DFT results

formula; space group; case; method; remark; result
C_O with added H near the a-HfO2/a-InGaZnO4 interface; -; in the amorphous InGaZnO4, 0.9 Å away from interface 1; r2SCAN meta-GGA; "one site in one model; one charge is only metastable; includes a wider rearrangement of the stack; an unsure charge correction; the same calculation in HSE06 missed its lab check"; "transition level above valence band of amorphous InGaZnO4 (+3/+2) 4.18 eV; transition level above valence band of amorphous InGaZnO4 (+3/-1) 2.69 eV"
single W adatom on one layer of pseudomorphic Mo on Ta(110); -; -; transition-state theory on RPBE with r2SCAN+rVV10's prefactor; "not checked against measurements; the added element's arrangement is assumed; the prefactor is assumed, and may be tenfold off"; "rate per path of exchange with a surface atom (25 °C) 1e-06 s⁻¹; rate per path of exchange with a surface atom (100 °C) 0.0040 s⁻¹; rate per path of exchange with a surface atom (250 °C) 51 s⁻¹; rate per path of exchange with a surface atom (400 °C) 9600 s⁻¹"
clean (110) surface of molybdenum; -; "band of the symmetric Mo-O stretch of O bonded to C and two Mo (mixed with the Mo-C stretch of C bonded to Co, three Mo and O; one mode per cell) at the reacting site after the step CoCp(CO)2 → Co(C5H5)(CO)* + CO*, 1.1 nm² surface cell"; rev-vdW-DF2; the product may have lower forms; mean length of the stretching bonds 2.190 Å
SiO2/Si0.5Ge0.5(001) strained to Si; -; Si dangling bond (backed by two Si and one Ge, a centre of the Pb family) near the interface, 0.9 Å into the Si0.5Ge0.5 from interface 1, total charge 0, reaction: Si• + HCl → Si-Cl + H; r2SCAN+rVV10; "one path at one site in one model; the released atom ends up bonded, not free; the products have a lower arrangement; not checked against measurements"; energy of the final state relative to the neutral dangling bond alone and HCl in the gas -0.31 eV
clean (111) surface of platinum; -; "C atom (in C9H15Pt; bonded to 3 H and Pt; 5.8 Å above the adsorbate-free surface's top heavy atom; one of 2 alike) of the adsorbed product of the step Pt(MeCp)Me3 → C9H15Pt* + H* (Pt(MeCp)Me3 dissociates at a C-H bond of the ring's methyl), adsorbate coverage of 0.94 per nm²"; r2SCAN ΔSCF on r2SCAN+rVV10 geometries; "its lab check passed, but had no case like this; the program warned about the relaxation's electronic state; the product may have lower forms; a charge-transfer final state, so the main line may lie higher"; core-level C 1s binding energy (from the Fermi level, calibrated to one measured line) 283.90 eV
β-phase Si3N4(0001) with 6.0 OH and 6.0 NH per nm² and 5.3 HF per nm² adsorbed on it; -; 1.50 nm² supercell; r2SCAN+rVV10; "a rebuilt layer, which a real surface needn't reach; the starting surface has a lower form"; "mean Bader charge before the modification (lifted surface Si bonded to 2 F of the added atoms) 3.25 e; mean Bader charge after the modification (lifted surface Si bonded to 2 F of the added atoms) 3.35 e; mean length of the intact back bonds to N before the modification (lifted surface Si bonded to 2 F of the added atoms) 1.716 Å; mean length of the intact back bonds to N after the modification (lifted surface Si bonded to 2 F of the added atoms) 1.680 Å"
amorphous Ga2O3; -; "O atom (bonded to 3 Ga; 3.80 Å from the defect) at interstitial H (charge -1; as a hydroxyl; nearest metals Ga at 2.4 Å, Ga at 2.5 Å, Ga at 2.7 Å, Ga at 2.9 Å and Ga at 3.2 Å)"; r2SCAN meta-GGA; "such values missed their lab check; a learned potential made the glass; metals trap two of the electrons; includes a lasting rearrangement of the glass"; "quadrupole coupling C_Q of ¹⁷O 5.11 MHz; field-gradient asymmetry η 0.31"
the reaction Si3H8* + Br* → SiH3SiH2SiH2* + HBr* on Mo/Si-terminated tetragonal MoSi2(110); -; -; harmonic transition-state theory on optB88-vdW//rev-vdW-DF2; "the same calculation in rev-vdW-DF2 missed its lab check on barriers; an adsorbate has partly split"; "log10 of the forward rate constant in s⁻¹ (200 °C, per site at unit coverages) 1.1; log10 of the forward rate constant in s⁻¹ (300 °C, per site at unit coverages) 3.2; log10 of the forward rate constant in s⁻¹ (400 °C, per site at unit coverages) 4.7"
amorphous Ga-Zn oxide (Ga:Zn = 1:2); -; "O atom (bonded to 2 Ga and 2 Zn; 2.65 Å from the defect) at an O vacancy (charge +2; the missing O was bonded to 1 Ga and 3 Zn; nearest metals Zn at 2.3 Å, Zn at 2.4 Å, Zn at 2.7 Å, Ga at 3.0 Å and Ga at 3.5 Å)"; LAK on r2SCAN geometries; "such values missed their lab check; a learned potential made the glass"; quadrupole coupling C_Q of ¹⁷O -2.24 MHz
HfF4(100) surface; -; reaction Hf(tfac)2* + 2 F* → Hf vacancy + HfF2(tfac)2(g) (tfac = trifluoroacetylacetonate) at a top Hf atom (originally bonded to 6 F), 1.52 nm² supercell; ωB97M-V//r2SCAN+rVV10; "not checked against measurements; a state may be metastable"; desorption energy of the etch product 4.30 eV
reaction Sc(acac)2* → Sc(CH3C(O)CHC(CH2)O)(acac)* + H* on Sc/Si-terminated ScSi(010) (axes c < a < b); -; acac: acetylacetonate; harmonic transition-state theory on optB88-vdW//rev-vdW-DF2; the same calculation in rev-vdW-DF2 missed its lab check on barriers; "log10 of the forward rate constant in s⁻¹ (200 °C) 5.7; log10 of the forward rate constant in s⁻¹ (300 °C) 7.0; log10 of the forward rate constant in s⁻¹ (400 °C) 7.9; log10 of the backward rate constant in s⁻¹ (300 °C, per site at unit coverages) 2.3"
ordered AlSb0.5As0.5; P-4m2, No. 115; Sn_As, atomically ordered alloy; r2SCAN+rVV10; the spin is unsure; "unpaired electrons (charge 0) 1; unpaired electrons (charge -1) 0.0; local moment on the Sn atom (charge 0, in its PAW sphere) 0.17 μB"
hydroxylated monoclinic HfO2(-111), with 2.3 terminal OH and 2.3 bridging OH per nm²; -; "surface Hf atom (bonded to 6 O, and to F of the adsorbate; 1.5 Å below the adsorbate-free surface's top heavy atom) beside reacted SiMe3F (split into C3H9Si (on O) and F (on Hf)), coverage 0.76 per nm²"; r2SCAN ΔSCF on r2SCAN+rVV10 geometries; "its lab check passed, but had no case like this; other products may be lower; less sure for a transition metal in a compound"; "core-level Hf 4f7/2 binding-energy shift (relative to the substrate's own line) 0.12 eV; initial-state part of the Hf 4f7/2 shift (relative to the substrate's own line) -0.10 eV; final-state (screening) part of the Hf 4f7/2 shift (relative to the substrate's own line) 0.22 eV"
tetragonal rutile SnO2; -; Pd_Sn, M_tot = 0 μ_B at q = 0, M_tot = 1 μ_B at q = -1; r2SCAN meta-GGA; "one charge would lose its carrier to a band; such barriers missed their lab check, and real ones can be far lower"; "classical capture barrier from the configuration-coordinate curves (electron capture at charge 0) 0.47 eV; classical capture barrier from the configuration-coordinate curves (hole capture at charge -1) 0.46 eV"
V_N–O pair near the Al2SiO5/GaN(0001) heterointerface; -; at a depth of 1.5 Å in GaN, measured from interface 1 between its Ga face (0001) and Al2SiO5; HISS; "one site in one model; shallow levels aren't counted"; stable charge across the gap of GaN 1 e
A-La2O3; -; V_O–Al_La complex, charge +1, spin 1/2, on the O site with 6 La at a mean 2.73 Å, about Cs symmetry, nucleus: La with 7 O at 2.32 to 2.73 Å, 7.43 Å from the atom with the most spin, mean of 2 alike; HSE06 hybrid DFT; the isotropic part lacks core polarization; "isotropic ¹³⁹La hyperfine coupling a 10.9 MHz; axial ¹³⁹La hyperfine coupling b (A∥ = a + 2b) 0.17 MHz"
acid hydrolysis of the Ge-Ge bond of GeH2(OH)-GeH3 with H3O⁺ in aqueous solution (germanium cluster model); -; direct mechanism with no adduct intermediate, 3 additional explicit waters, etchant concentration 1 mol/L; r2SCAN-D4/SMD//B3LYP-D4; "this method missed its lab check; probably too high, as the hydronium must stay beside the bond"; "Gibbs energy of the reactant complex relative to the separated reactants (25 °C) 18.9 kJ/mol; Gibbs energy of the transition state relative to the separated reactants (Ge-O forms, Ge-Ge breaks and H transfer, 25 °C) 173.4 kJ/mol; Gibbs energy of the product complex relative to the separated reactants (25 °C) 20.2 kJ/mol"
4H-SiC; P6_3mc, No. 186; F_i–As_Si complex, 4H polytype, charge 0, on the Si site with 4 C at 1.88 to 1.89 Å, atom: C with 3 Si at 1.85 to 1.96 Å, 1 As at 1.95 Å and 1 F at 2.26 Å, 2.0 Å from the defect; r2SCAN meta-GGA; -; "Bader charge of C (ground state) -2.16 e; change in the Bader charge of C (from the perfect crystal) 0.57 e"
baddeleyite (ZrO2); -; substitutional vanadium impurity at the Zr site, charge -2, spin 3/2, about C1 symmetry, nucleus: Zr with 7 O at 2.03 to 2.28 Å, 3.14 Å from the atom with the most spin; HSE06 hybrid DFT; "hardly checked against measurements for such a metal; the isotropic part lacks core polarization"; axial ⁹¹Zr hyperfine coupling b (A∥ = a + 2b) -0.17 MHz
polar orthorhombic (Pca21) HfO2 with Ag on 6.25% of the cation sites and compensating vacancies on 4.69% of the O sites; -; fully relaxed (zero stress), one Hf30Ag2O61 SQS realization, single ferroelectric domain, Voigt axes 1 ∥ long lattice vector and 3 ∥ P counted from fluorite; r2SCAN meta-GGA; not checked against measurements; "elastic constant C11 315 GPa; elastic constant C22 367 GPa; elastic constant C33 386 GPa; elastic constant C23 129 GPa; elastic constant C13 114 GPa; elastic constant C12 137 GPa"
amorphous multicomponent oxide with In, Ga and Zn cations in a mole ratio of 2:3:1; -; O atom (bonded to 2 In, 1 Ga and 1 Zn at 1.89 to 2.27 Å), pristine, quenched model 6; r2SCAN meta-GGA; "such values missed their lab check; a learned potential made the glass"; "quadrupole coupling C_Q of ¹⁷O -3.15 MHz; field-gradient asymmetry η 0.50"
gas-phase reaction Hf(CH3O)(MeCp)2(CH3) + SiH(NH2)3 → HfH(MeCp)2(CH3) + Si(NH2)3(OCH3); -; "second reactant: a molecular model of a hydride on nitride; surface modeled: silicon nitride"; PBE0-D3(BJ)//ωB97X-D3(BJ); "not checked against measurements; the saddle lies below the separated products; part of the path wasn't followed, so the barrier may be higher"; transition-state enthalpy at 298 K (relative to the separated reactants, singlet path) 16.2 kJ/mol
cubic Y2O3; Ia-3, No. 206; Ge_Y–Ge_Y complex, net charge 0, two Y sites with Y–O bond lengths of 2.25–2.33 Å (×6) and 2.28 Å (×6) respectively; r2SCAN meta-GGA; -; "Bader charge of O (one atom 3.5 Å from the defect's centre) -1.43 e; Bader charge of O (one atom 3.6 Å from the defect's centre) -1.41 e; Bader charge of O (one atom 3.8 Å from the defect's centre) -1.42 e; Bader charge of O (one atom 4.4 Å from the defect's centre) -1.42 e; Bader charge of Y (one atom 4.7 Å from the defect's centre) 2.20 e; Bader charge of Y (one atom 4.9 Å from the defect's centre) 2.20 e"
α-quartz SiO2; -; K_i–C_O complex, charge-state-specific ground-state geometry; HSE06 hybrid DFT; not checked against measurements; relaxation volume (charge 0) 25.7 Å³